| Compound | Symmetry | Case | Functional | Remark | Result |
|---|---|---|---|---|---|
| Ta<sub>2</sub>NbWIr intermetallic | Fmm2, #42 | - | r2SCAN | - | volume 16.8 Å³ per atom |
| Rb<sub>9</sub>BaCu<sub>2</sub>Sb<sub>4</sub> (rubidium barium copper antimonide) | P1, #1 | intermediate pair | PBEsol | - | shortest distance between the two Ba atoms 4.165 Å |
| AgTl<sub>2</sub>Rb<sub>3</sub>O<sub>2</sub>S | P-4m2, #115 | - | PBEsol+D3(BJ) | doubtful: it includes the strain energy of another functional's geometry | energy of mixing from Rb5AgO2S and Tl5AgO2S in the P4/mmm structure -2.860 meV/atom |
| Sr<sub>2</sub>SeBr<sub>2</sub> | R-3m, #166 | sheet, 2-layer-thick film | HLE17 | - | electron affinity 3.78 eV |
| CoCuAl intermetallic | P2<sub>1</sub>/m, #11 | - | TM | - | net moment 0.51 μB per atom |
| MgZn<sub>5</sub>O<sub>6</sub> (magnesium zinc oxide) | P2, #3 | Cu<sub>Zn</sub> defect (site 1 of 3), site fraction 1/10 | r2SCAN | - | lattice constant a 4.435 Å; lattice constant b 4.612 Å; lattice constant c 7.271 Å; mean distance from the doped site to its 4 nearest neighbours 1.978 Å; change in volume per atom -0.421 % |
| Ag<sub>2</sub>Cu intermetallic | P-3m1, #164 | Au<sub>Ag</sub> defect (site 2 of 3), site fraction 1/24 | r2SCAN | - | density of states within about 0.4 eV of the Fermi level 0.270 states/eV per atom |
| ZnWO4 | P21/c | (001) surface, 5.1 Å film | r2SCAN | - | electron affinity 4.38 eV |
| NaAuC2 | P4/mmm | (110) surface, 7.9 Å film | r2SCAN | - | electron affinity 3.83 eV |
| (10-10) Pb<sub>4</sub>S<sub>2</sub>SeTe surface | R-3m, #166 | 3.7 Å thick film | r2SCAN+rVV10 | - | electron affinity 3.77 eV |
| In7GaP7As | Pm | neutral In vacancy (site 5 of 7), 32-atom cell, from the pure elements | LDA | doubtful: it includes the strain energy of another functional's geometry | defect formation energy 4.12 eV |
| Lu4Hf3O12 | P-1 | (110) surface, 7.8 Å film | HSE12s | - | calculated smallest direct gap 5.417 eV |